Calculated properties

G0W0@ωB97X-D3(BJ)//ωB97X-D3(BJ) predicts that gaseous c-C4H3F5 (name: 1,1,2,2,3-pentafluorocyclobutane) has a vertical ionization energy from occupied level 7 (counted from the HOMO, degenerate levels as one) of 16.6 eV, a vertical ionization energy from occupied level 8 (counted from the HOMO, degenerate levels as one) of 17.0 eV, a vertical ionization energy from occupied level 9 (counted from the HOMO, degenerate levels as one) of 17.2 eV, a vertical ionization energy from occupied level 10 (counted from the HOMO, degenerate levels as one) of 18.0 eV, a vertical ionization energy from occupied level 11 (counted from the HOMO, degenerate levels as one) of 18.5 eV and a vertical ionization energy from occupied level 12 (counted from the HOMO, degenerate levels as one) of 19.2 eV.

G0W0@ωB97X-D3(BJ)//ωB97X-D3(BJ) gives gaseous Nb(OH)4 (name: tetrahydroxoniobium) (remark: not checked against measurements) a vertical ionization energy from occupied level 7 (counted from the HOMO, degenerate levels as one) of 13.1 eV, a vertical ionization energy from occupied level 8 (counted from the HOMO, degenerate levels as one) of 16.0 eV, a vertical ionization energy from occupied level 9 (counted from the HOMO, degenerate levels as one) of 17.1 eV and a vertical ionization energy from occupied level 10 (counted from the HOMO, degenerate levels as one) of 30.1 eV.

G0W0@ωB97X-D3(BJ)//ωB97X-D3(BJ) gives gaseous Ta(NH2)3 (name: triamidotantalum) (remark: not checked against measurements) a vertical ionization energy from occupied level 7 (counted from the HOMO, degenerate levels as one) of 26.0 eV.

G0W0@ωB97X-D3(BJ)//ωB97X-D3(BJ) predicts that gaseous SiF3 (name: silicon trifluoride) (remark: not checked against measurements) has a vertical ionization energy from occupied level 7 (counted from the HOMO, degenerate levels as one) of 18.6 eV, a vertical ionization energy from occupied level 8 (counted from the HOMO, degenerate levels as one) of 20.5 eV, a vertical ionization energy from occupied level 9 (counted from the HOMO, degenerate levels as one) of 38.1 eV and a vertical ionization energy from occupied level 10 (counted from the HOMO, degenerate levels as one) of 38.9 eV.

G0W0@ωB97X-D3(BJ)//ωB97X-D3(BJ) gives gaseous Ti(OiPr)3 (name: triisopropoxotitanium) (remark: not checked against measurements) a vertical ionization energy from occupied level 7 (counted from the HOMO, degenerate levels as one) of 12.9 eV, a vertical ionization energy from occupied level 8 (counted from the HOMO, degenerate levels as one) of 13.3 eV, a vertical ionization energy from occupied level 9 (counted from the HOMO, degenerate levels as one) of 13.7 eV, a vertical ionization energy from occupied level 10 (counted from the HOMO, degenerate levels as one) of 13.7 eV, a vertical ionization energy from occupied level 11 (counted from the HOMO, degenerate levels as one) of 14.7 eV and a vertical ionization energy from occupied level 12 (counted from the HOMO, degenerate levels as one) of 15.3 eV.

G0W0@ωB97X-D3(BJ)//ωB97X-D3(BJ) gives gaseous Se(OiPr)2 (name: diisopropoxoselenium) a vertical ionization energy from occupied level 7 (counted from the HOMO, degenerate levels as one) of 13.1 eV, a vertical ionization energy from occupied level 8 (counted from the HOMO, degenerate levels as one) of 13.5 eV, a vertical ionization energy from occupied level 9 (counted from the HOMO, degenerate levels as one) of 13.6 eV, a vertical ionization energy from occupied level 10 (counted from the HOMO, degenerate levels as one) of 13.9 eV, a vertical ionization energy from occupied level 11 (counted from the HOMO, degenerate levels as one) of 15.0 eV and a vertical ionization energy from occupied level 12 (counted from the HOMO, degenerate levels as one) of 15.2 eV.

G0W0@ωB97X-D3(BJ)//ωB97X-D3(BJ) gives gaseous SiHClBrI (name: bromochloroiodosilane) a vertical ionization energy from occupied level 7 (counted from the HOMO, degenerate levels as one) of 17.8 eV.

G0W0@ωB97X-D3(BJ)//ωB97X-D3(BJ) predicts that gaseous NiCl2(cod) (name: dichloro(1,5-cyclooctadiene)nickel) (remark: not checked against measurements) has a vertical ionization energy from occupied level 7 (counted from the HOMO, degenerate levels as one) of 10.9 eV, a vertical ionization energy from occupied level 8 (counted from the HOMO, degenerate levels as one) of 10.9 eV, a vertical ionization energy from occupied level 9 (counted from the HOMO, degenerate levels as one) of 11.0 eV, a vertical ionization energy from occupied level 10 (counted from the HOMO, degenerate levels as one) of 11.1 eV, a vertical ionization energy from occupied level 11 (counted from the HOMO, degenerate levels as one) of 12.0 eV and a vertical ionization energy from occupied level 12 (counted from the HOMO, degenerate levels as one) of 12.1 eV.

G0W0@ωB97X-D3(BJ)//ωB97X-D3(BJ) gives gaseous Y(NEtMe)2(OH) (name: bis(ethylmethylamido)(hydroxo)yttrium) (remark: not checked against measurements) a vertical ionization energy from occupied level 7 (counted from the HOMO, degenerate levels as one) of 12.3 eV, a vertical ionization energy from occupied level 8 (counted from the HOMO, degenerate levels as one) of 13.2 eV, a vertical ionization energy from occupied level 9 (counted from the HOMO, degenerate levels as one) of 14.1 eV, a vertical ionization energy from occupied level 10 (counted from the HOMO, degenerate levels as one) of 14.5 eV, a vertical ionization energy from occupied level 11 (counted from the HOMO, degenerate levels as one) of 14.8 eV and a vertical ionization energy from occupied level 12 (counted from the HOMO, degenerate levels as one) of 15.2 eV.

G0W0@ωB97X-D3(BJ)//ωB97X-D3(BJ) gives gaseous CrO (name: chromium monoxide) (remark: not checked against measurements) a vertical ionization energy from occupied level 7 (counted from the HOMO, degenerate levels as one) of 11.8 eV, a vertical ionization energy from occupied level 8 (counted from the HOMO, degenerate levels as one) of 12.1 eV, a vertical ionization energy from occupied level 9 (counted from the HOMO, degenerate levels as one) of 12.3 eV, a vertical ionization energy from occupied level 10 (counted from the HOMO, degenerate levels as one) of 26.5 eV and a vertical ionization energy from occupied level 11 (counted from the HOMO, degenerate levels as one) of 27.2 eV.

G0W0@ωB97X-D3(BJ)//ωB97X-D3(BJ) predicts that gaseous Zr(NEtMe)4 (name: tetrakis(ethylmethylamido)zirconium (TEMAZ)) (remark: not checked against measurements) has a vertical ionization energy from occupied level 7 (counted from the HOMO, degenerate levels as one) of 12.6 eV, a vertical ionization energy from occupied level 8 (counted from the HOMO, degenerate levels as one) of 12.8 eV, a vertical ionization energy from occupied level 9 (counted from the HOMO, degenerate levels as one) of 13.2 eV, a vertical ionization energy from occupied level 10 (counted from the HOMO, degenerate levels as one) of 13.6 eV, a vertical ionization energy from occupied level 11 (counted from the HOMO, degenerate levels as one) of 13.6 eV and a vertical ionization energy from occupied level 12 (counted from the HOMO, degenerate levels as one) of 14.1 eV.

G0W0@ωB97X-D3(BJ)//ωB97X-D3(BJ) gives gaseous TiH2F (name: fluorodihydridotitanium) (remark: not checked against measurements; an electronic state is unsure) a vertical ionization energy from occupied level 7 (counted from the HOMO, degenerate levels as one) of 15.8 eV and a vertical ionization energy from occupied level 8 (counted from the HOMO, degenerate levels as one) of 35.8 eV.